Calculated properties

substitutional Ga at the Al site 4.2 Å below the Al/Ru-terminated RuAl(110) surface | r2SCAN+rVV10 on rescaled rev-vdW-DF2 geometries (remark: the same calculation in rev-vdW-DF2 missed its lab check on pure metals; the slab may have a lower magnetic state) | substitution energy of Ga for Al (Ga referenced to gas-phase GaH3 minus 3/2 H2, Al to solid Al): -0.86 eV
Al substituting for one Ru atom at a depth of 4.4 Å in Ru(10-11) | RPBE on rescaled rev-vdW-DF2 geometries (remark: the same calculation in rev-vdW-DF2 missed its lab check on pure metals) | substitution energy of Al for Ru relative to bulk Al and bulk Ru: -0.70 eV
one P atom replacing one Si atom 5.1 Å under the Si-terminated (011) face of PtSi, b < a < c setting | BEEF-vdW on rescaled rev-vdW-DF2 geometries (remark: the same calculation in rev-vdW-DF2 missed its lab check on pure metals) | substitution energy of P for Si (P referenced to gas-phase PH3 minus 3/2 H2, Si to solid Si): 0.77 eV
substitutional In at the Ti site 4.7 Å below the Si-terminated C54-TiSi2(111) surface, a < b < c setting | r2SCAN+rVV10 on rescaled rev-vdW-DF2 geometries (remark: the same calculation in rev-vdW-DF2 missed its lab check on pure metals; the clean surface is partly reconstructed) | substitution energy of In for Ti (In referenced to gas-phase InH3 minus 3/2 H2, Ti to solid Ti): 2.36 eV
silver substituting for a single nickel atom 0.7 Å beneath the nickel-terminated (100) surface of delta-Ni2Si, cell edges b₀ < a₀ < c₀, Ag sits off the site in the optimized structure | rev-vdW-DF2 (remark: this method missed its lab check on pure metals; the clean slab may be magnetic) | substitution energy of Ag for Ni relative to solid Ag and ferromagnetic bulk Ni: 0.74 eV
Al in place of one Co atom 3.8 Å below the Co/Si-terminated CoSi2(110) surface | RPBE on rescaled rev-vdW-DF2 geometries (remark: the same calculation in rev-vdW-DF2 missed its lab check on pure metals) | substitution energy of Al for Co relative to solid Al and ferromagnetic bulk Co: 2.27 eV
Hf substituting for one Pd atom at a depth of 2.3 Å in Pd(111) | RPBE on rescaled rev-vdW-DF2 geometries (remark: the same calculation in rev-vdW-DF2 missed its lab check on pure metals) | substitution energy of Hf for Pd relative to bulk Hf and bulk Pd: -4.38 eV | E_segr from a like site at 4.5 Å depth to this site (negative if exothermic): -0.31 eV
Mo in place of one Rh atom 3.3 Å below the Si-terminated MnP-type RhSi(011) surface, axes b < a < c | RPBE on rescaled rev-vdW-DF2 geometries (remark: the same calculation in rev-vdW-DF2 missed its lab check on pure metals) | substitution energy of Mo for Rh relative to bulk Mo and bulk Rh: 1.89 eV
Zn substituting for one Co atom at a depth of 0.2 Å in Al/Co-terminated CoAl(110) | rev-vdW-DF2 (remark: this method missed its lab check on pure metals) | substitution energy of Zn for Co relative to solid Zn and ferromagnetic bulk Co: -0.10 eV | E_segr from a like site at 4.1 Å depth to this site (negative if exothermic): -1.80 eV
Ta substituting for one Cu atom at a depth of 2.1 Å in Cu(111) | BEEF-vdW on rescaled rev-vdW-DF2 geometries (remark: the same calculation in rev-vdW-DF2 missed its lab check on pure metals) | substitution energy of Ta for Cu relative to bulk Ta and bulk Cu: 1.33 eV | E_segr from a like site at 4.1 Å depth to this site (negative if exothermic): 0.07 eV
O substituting for one Si atom at a depth of 3.0 Å in Co/Si-terminated CoSi(100), O displaced from the lattice site after relaxation | r2SCAN+rVV10 on rescaled rev-vdW-DF2 geometries (remark: the same calculation in rev-vdW-DF2 missed its lab check on pure metals; the slab may have a lower magnetic state; the clean slab may be magnetic) | O-for-Si substitutional energy with μ(O) = E(H2O, gas) − E(H2, gas) and μ(Si) = E(solid Si) per atom: 3.57 eV
one F atom replacing one Si atom 5.3 Å under the Si-terminated (021) face of ZrSi2, axes c < a < b | RPBE on rescaled rev-vdW-DF2 geometries (remark: the same calculation in rev-vdW-DF2 missed its lab check on pure metals) | E_sub (F from HF(g) − ½H2(g), Si to Si(s)): 1.96 eV
O in place of one Si atom 2.5 Å below the Si-terminated tetragonal MoSi2(112) surface | BEEF-vdW on rescaled rev-vdW-DF2 geometries (remark: the same calculation in rev-vdW-DF2 missed its lab check on pure metals; metastable, as a structure with a displaced host atom lies over 1 eV lower) | O-for-Si substitutional energy with μ(O) = E(H2O, gas) − E(H2, gas) and μ(Si) = E(solid Si) per atom: 3.26 eV | E_segr from a like site at 4.4 Å depth to this site (negative if exothermic): -0.40 eV
substitutional Sb at the Ta site 4.2 Å below the Si-terminated TaSi2(10-12) surface | RPBE on rescaled rev-vdW-DF2 geometries (remark: the same calculation in rev-vdW-DF2 missed its lab check on pure metals; metastable, as a structure with a displaced host atom lies lower) | substitution energy of Sb for Ta (Sb referenced to gas-phase SbH3 minus 3/2 H2, Ta to solid Ta): 4.15 eV
Ir on Ta's site in amorphous Ta36Si14N50, mean over sites | PBEsol on r2SCAN geometries (remark: not checked against measurements; a learned potential made the glass; only 1 site gave a value) | E_sub with μ_Ir and μ_Ta set to the bulk elements: 1.63 eV
substitutional B at the Al site 2.1 Å below the Al/Ni-terminated NiAl(110) surface | r2SCAN+rVV10 on rescaled rev-vdW-DF2 geometries (remark: the same calculation in rev-vdW-DF2 missed its lab check on pure metals) | substitution energy of B for Al (B referenced to gas-phase BH3 minus 3/2 H2, Al to solid Al): 0.90 eV | E_segr from a like site at 4.2 Å depth to this site (negative if exothermic): -0.35 eV
single Zn_Al defect 2.3 Å beneath the Al-terminated (001) surface of θ-CuAl2 | BEEF-vdW on rescaled rev-vdW-DF2 geometries (remark: the same calculation in rev-vdW-DF2 missed its lab check on pure metals; run without spin, though it may be magnetic) | substitution energy of Zn for Al relative to bulk Zn and bulk Al: 0.24 eV | E_segr from a like site at 4.7 Å depth to this site (negative if exothermic): 0.00 eV
Pt in place of one Si atom in the top plane of the Si-terminated tetragonal WSi2(112) surface | RPBE on rescaled rev-vdW-DF2 geometries (remark: the same calculation in rev-vdW-DF2 missed its lab check on pure metals; metastable, as the impurity lies lower away from the site) | substitution energy of Pt for Si relative to bulk Pt and bulk Si: 0.12 eV | E_segr from a like site at 4.4 Å depth to this site (negative if exothermic): -1.73 eV
one Si atom replacing one Al atom 1.1 Å under the Al-terminated (110) face of Al3Ti | RPBE on rescaled rev-vdW-DF2 geometries (remark: the same calculation in rev-vdW-DF2 missed its lab check on pure metals) | substitution energy of Si for Al relative to bulk Si and bulk Al: -0.14 eV | E_segr from a like site at 4.0 Å depth to this site (negative if exothermic): 0.13 eV
W-doped stepped Mo(321) (one substitutional dopant in the top plane) | BEEF-vdW on rescaled rev-vdW-DF2 geometries (remark: the same calculation in rev-vdW-DF2 missed its lab check on pure metals) | substitution energy of W for Mo relative to bulk W and bulk Mo: 0.37 eV | E_segr from a like site at 4.0 Å depth to this site (negative if exothermic): 0.35 eV
F in place of one Rh atom 1.8 Å below the Rh(100) surface | BEEF-vdW on rescaled rev-vdW-DF2 geometries (remark: the same calculation in rev-vdW-DF2 missed its lab check on pure metals; metastable, as the impurity lies over 1 eV lower away from the site) | E_sub (F from HF(g) − ½H2(g), Rh to Rh(s)): 3.56 eV | E_segr from a like site at 3.7 Å depth to this site (negative if exothermic): 0.07 eV
single W_Si defect in the first atomic layer of Ni/Si-terminated NiSi(010), b < a < c setting | BEEF-vdW on rescaled rev-vdW-DF2 geometries (remark: the same calculation in rev-vdW-DF2 missed its lab check on pure metals) | substitution energy of W for Si relative to bulk W and bulk Si: 2.75 eV | E_segr from a like site at 5.0 Å depth to this site (negative if exothermic): -0.40 eV
Cl in place of one Sc atom 4.9 Å below the Al/Sc-terminated Al3Sc(111) surface, Cl relaxes off the site | RPBE on rescaled rev-vdW-DF2 geometries (remark: the same calculation in rev-vdW-DF2 missed its lab check on pure metals) | E_sub (Cl from HCl(g) − ½H2(g), Sc to Sc(s)): 4.54 eV
substitutional F at the Mo site 2.4 Å below the Si-terminated Mo3Si(110) surface | rev-vdW-DF2 (remark: this method missed its lab check on pure metals) | E_sub (F from HF(g) − ½H2(g), Mo to Mo(s)): 3.06 eV | E_segr from a like site at 4.1 Å depth to this site (negative if exothermic): -0.17 eV